Simulation summary

r2SCAN predicts that a (100)-oriented SrIrGa$_{3}$ surface in #107 has a surface formation energy of 0.99 J m⁻².
r2SCAN predicts that a (013)-oriented VFe$_{4}$ surface in #69 has a work function of 3.86 eV.
r2SCAN predicts that Co$_{2}$ZnSi in #225 has a root mean square Fermi velocity of 5.61 10⁵ m/s, an ω$_{p}$ (E ∥ a) of 4.77 eV, a plasma frequency for light polarized along b of 4.77 eV and a c-axis plasma frequency of 4.77 eV.
r2SCAN predicts that Ti$_{4}$SiN$_{2}$ in #194 has a cell volume per atom of 12.3 Å³ per atom.
evGW0 from r2SCAN gives spinel ZnIn$_{2}$O$_{4}$ in #227 a minimum vertical QP gap in eigenvalue-only self-consistent GW with fixed W (evGW0) of 3.53 eV.
r2SCAN gives Gd$_{2}$AgIn$_{3}$ in #25 a formation energy per atom of -0.54 eV/atom.
a hydrogen-like model (on r2SCAN+rVV10's band mass) predicts that interstitial Be in Ag2HgGeTe2Se2 in C2 (remark: a hydrogen-like estimate) has a defect donor level below the conduction band edge of 0.01 eV and a deepest defect transition level, from the nearer of the VBM and CBM of 0.03 eV.
HSE06 predicts that YAl$_{7}$N$_{8}$ in #8 has a calculated electronic band gap of 4.56 eV.
r2SCAN gives Zr$_{5}$FeSb$_{3}$ in #193 (spin polarisation off) a cell volume per atom of 20.8 Å³ per atom.
r2SCANh predicts that In$_{26}$RhN$_{27}$ in #216 has a magnetic moment per atom of 0.00 μ_B/atom.
r2SCAN gives interstitial B in Hf5O2N5 in C2/m a binding energy (BE) of one additional B atom of -1.32 eV, a lattice volume expansion due to a single boron interstitial of 3.0 Å3 and a B-induced change in net cell magnetic moment (one atom added) of 0.00 μ_B.
r2SCAN gives the (112) surface of Ti2Ge3Si in Pmma a surface formation energy of 1.34 J m⁻².